- fcc Rh(111) on bcc W(110), fit 2: r2SCAN+rVV10 interface separation energy 5.95 J/m2, d_min (film–substrate) 2.44 angstrom, contact potential 0.295 eV
- Ru(11-20)/1L-WS2: r2SCAN+rVV10 unrelaxed work of separation W_sep 1.70 J/m2, interfacial separation d_int 2.15 angstrom, WF of the contact 4.45 eV, vacuum level (VL) shift due to the added sheet 0.226 eV
- trigonal CaMg2N2(0001)/cubic GaN(110): r2SCAN+rVV10 with HSE06 band edges E_v(CaMg2N2) - E_v(GaN) 0.198 eV, E_c(CaMg2N2) - E_c(GaN) 0.500 eV
- rock-salt KF(100)/layered antiperovskite Na4OI2(001): r2SCAN+rVV10 with HSE06 band edges E_v(KF) - E_v(Na4OI2) -3.63 eV, E_c(KF) - E_c(Na4OI2) 1.05 eV
- Li contact on Si(111): r2SCAN with HSE06 band edges n-SBH 0.249 eV, p-SBH 0.870 eV
- Y2Pa3C7 (space group I4/mmm): r2SCAN meta-GGA lattice-mismatch strain for the best symmetry-conserving match to a diamond(001) substrate 0.9 %, minimum matching area A_min on diamond(001) for a misfit tolerance of 2% 13 Å², misfit strain for the best simple symmetry-preserving match to diamond(001) 0.9 %, ε_misfit (best simple match on diamond(001)) 0.9 %
- cubic Xe(100) on pyrite-type RuSe2(100): r2SCAN+rVV10 interface separation energy 0.295 J/m2, d_min (film–substrate) 3.26 angstrom, interface dipole potential step ΔV -1.03 eV
- GaGeTe/GaSe vdW heterojunction: r2SCAN+rVV10 with HSE06 band edges E_c(GaGeTe) - E_c(GaSe) -0.351 eV
- cubic ZrIr3(100) on cubic Fe(100): r2SCAN+rVV10 interface separation energy 6.59 J/m2, d_min (film–substrate) 2.55 angstrom, contact potential 1.35 eV
- Ge/Si0.46875Ge0.53125 on Ge(001): HSE06 + SOC E_c(Si0.46875Ge0.53125) - E_c(Ge) -0.305 eV, E_v(Ge) - E_v(Si0.46875Ge0.53125) 0.270 eV, calculated band gap E_g of Ge 0.716 eV, calculated band gap E_g of Si0.46875Ge0.53125 0.681 eV
- P63/mmc AuSn(0001) on I4/mcm KInTe2(100): r2SCAN+rVV10 d_min (film–substrate) 2.65 angstrom, interface dipole potential step ΔV 0.143 eV
- CoNiSi4 (space group R-3m): r2SCAN+rVV10 r2SCAN+rVV10 work of adhesion W_ad with Cu(111) 2.95 J/m2, γ_int with Cu(111) (r²SCAN+rVV10) 0.64 J/m2, wetting ratio with the copper (111) surface calculated using r2SCAN with the rVV10 van der Waals correction 0.79